First-principles data

amorphous ternary oxide containing indium and gallium in a mole ratio of 2 to 1, Ga atom (bonded to 6 O; 2.55 Å from the defect) at interstitial H (charge -1; as a hydroxyl; nearest metals Ga at 2.6 Å, In at 2.7 Å, In at 2.7 Å, In at 2.8 Å and Ga at 3.0 Å) by HSE06 on r2SCAN geometries (remark: such values missed their lab check; a learned potential made the glass; it may ionize in a larger cell; metals trap two of the electrons, and in HSE06 such forms are almost never as stable as charge +1; the sign means little, as η is near 1) → ⁷¹Ga quadrupole coupling constant (C_Q) 20.7 MHz
amorphous ternary oxide containing gallium and zinc in a mole ratio of 5 to 1, Ga atom (bonded to 4 O; 3.94 Å from the defect) (the lower in coupling of 2 such) at an O vacancy (charge +2; the missing O was bonded to 3 Ga; nearest metals Ga at 2.1 Å, Ga at 2.6 Å, Ga at 2.7 Å, Ga at 2.9 Å and Ga at 3.8 Å) by LAK on r2SCAN geometries (remark: such values missed their lab check; a learned potential made the glass; includes a lasting rearrangement of the glass) → ⁷¹Ga quadrupole coupling constant (C_Q) 15.0 MHz
non-crystalline In–Ga–Zn oxide with [In]:[Ga]:[Zn] = 2:1:2, Ga atom (bonded to 5 O; 3.07 Å from the defect) at an O vacancy (charge +2; the missing O was bonded to 2 In and 1 Zn; nearest metals In at 1.7 Å, In at 2.4 Å, Zn at 2.8 Å, Ga at 3.1 Å and Zn at 3.5 Å) by r2SCAN meta-GGA (remark: such values missed their lab check; a learned potential made the glass; the sign means little, as η is near 1) → ⁷¹Ga quadrupole coupling constant (C_Q) 14.7 MHz, asymmetry parameter η of the electric field gradient tensor 0.92
amorphous Ga-Zn oxide (Ga:Zn = 2:1), Ga atom (bonded to 4 O; 3.08 Å from the defect) at interstitial H (charge -1; as H on metal; nearest metals Ga at 1.5 Å, Ga at 2.6 Å, Ga at 2.8 Å, Ga at 3.1 Å and Zn at 3.1 Å) by HSE06 on r2SCAN geometries (remark: such values missed their lab check; a learned potential made the glass; usually not the lowest form at this charge; includes a lasting rearrangement of the glass) → ⁷¹Ga quadrupole coupling constant (C_Q) -12.9 MHz
amorphous ternary oxide containing gallium and zinc in a mole ratio of 1 to 5, Ga atom (with a share of the trapped electrons; neighbours O at 1.91, 1.97 and 1.97 Å; nearest metal Zn at 2.44 Å; 1.59 Å from the defect) at an O vacancy (charge 0; the missing O was bonded to 1 Ga and 3 Zn; nearest metals Ga at 1.6 Å, Zn at 1.7 Å, Zn at 2.6 Å, Zn at 2.8 Å and Ga at 3.2 Å) by r2SCAN meta-GGA (remark: such values missed their lab check; a learned potential made the glass) → ⁷¹Ga quadrupole coupling constant (C_Q) -27.5 MHz, asymmetry parameter η of the electric field gradient tensor 0.67
amorphous ternary oxide containing indium and gallium in a mole ratio of 1 to 1, Ga atom (bonded to 5 O; 3.35 Å from the defect) at interstitial H (charge -1; as a hydroxyl; nearest metals In at 2.5 Å, In at 2.5 Å, In at 2.6 Å, In at 2.8 Å and Ga at 3.0 Å) by r2SCAN meta-GGA (remark: such values missed their lab check; a learned potential made the glass; metals trap two of the electrons, and in HSE06 such forms are almost never as stable as charge +1; includes a lasting rearrangement of the glass) → ⁷¹Ga quadrupole coupling constant (C_Q) -31.2 MHz, asymmetry parameter η of the electric field gradient tensor 0.62
amorphous ternary oxide containing gallium and zinc in a mole ratio of 1 to 1, Ga atom (bonded to 4 O; 3.51 Å from the defect) at interstitial H (charge -1; as H on metal; nearest metals Zn at 1.6 Å, Zn at 1.8 Å, Ga at 3.1 Å, Ga at 3.1 Å and Zn at 3.3 Å) by LAK on r2SCAN geometries (remark: such values missed their lab check; a learned potential made the glass; usually not the lowest form at this charge) → ⁷¹Ga quadrupole coupling constant (C_Q) -17.4 MHz
amorphous Ga2O3, Ga atom (bonded to 4 O; to 5 O without the defect; 2.29 Å from the defect) at an O vacancy (charge 0; the missing O was bonded to 3 Ga; nearest metals Ga at 1.4 Å, Ga at 1.6 Å, Ga at 2.3 Å, Ga at 3.1 Å and Ga at 3.6 Å) by HSE06 on r2SCAN geometries (remark: such values missed their lab check; a learned potential made the glass) → ⁷¹Ga quadrupole coupling constant (C_Q) 19.7 MHz
amorphous ternary oxide containing indium and gallium in a mole ratio of 1 to 2, Ga atom (neighbours O at 1.84, 1.86 and 1.88 Å; H at 1.59 Å; nearest metal Ga at 2.97 Å; 1.59 Å from the defect) at an O vacancy holding one H (charge +1; as H on metal; the missing O was bonded to 3 Ga; nearest metals Ga at 1.9 Å, Ga at 1.9 Å, Ga at 2.6 Å, In at 3.2 Å and Ga at 3.3 Å) by HSE06 on r2SCAN geometries (remark: such values missed their lab check; a learned potential made the glass) → ⁷¹Ga quadrupole coupling constant (C_Q) -18.0 MHz, asymmetry parameter η of the electric field gradient tensor 0.78
amorphous In-Ga-Zn oxide (In:Ga:Zn = 1:4:1), Ga atom (bonded to 5 O; 3.91 Å from the defect) at an O vacancy (charge 0; the missing O was bonded to 3 Ga; nearest metals Ga at 1.5 Å, Ga at 1.6 Å, Ga at 2.6 Å, Ga at 3.5 Å and Zn at 3.5 Å) by HSE06 on r2SCAN geometries (remark: such values missed their lab check; a learned potential made the glass) → ⁷¹Ga quadrupole coupling constant (C_Q) 22.1 MHz
amorphous ternary oxide containing gallium and zinc in a mole ratio of 1 to 2, Ga atom (bonded to 4 O; 2.70 Å from the defect) at interstitial H (charge -1; as H on metal; nearest metals Zn at 1.7 Å, Ga at 1.7 Å, Ga at 2.7 Å, Zn at 2.8 Å and Zn at 3.1 Å) by LAK on r2SCAN geometries (remark: such values missed their lab check; a learned potential made the glass; usually not the lowest form at this charge) → ⁷¹Ga quadrupole coupling constant (C_Q) 15.3 MHz
amorphous In-Ga-Zn oxide (In:Ga:Zn = 3:2:1), Ga atom (bonded to 5 O; 4.00 Å from the defect) at interstitial H (charge -1; as a hydroxyl; nearest metals Ga at 2.4 Å, In at 2.5 Å, In at 2.8 Å, In at 3.0 Å and In at 3.6 Å) by r2SCAN meta-GGA (remark: such values missed their lab check; a learned potential made the glass; it may ionize in a larger cell; metals trap two of the electrons, and in HSE06 such forms are almost never as stable as charge +1) → ⁷¹Ga quadrupole coupling constant (C_Q) 23.3 MHz, asymmetry parameter η of the electric field gradient tensor 0.89